Computed values

crystal	space group	observed	theory	result
Ru₃Sn₇	Im-3m	a = 9.351 Å (Ir3Sn7 type (D8f))	PBE	lattice parameter along the a axis 9.472 Å
MnIrSn	F-43m	-	r2SCAN+D3	spin moment per Mn atom 3.88 μB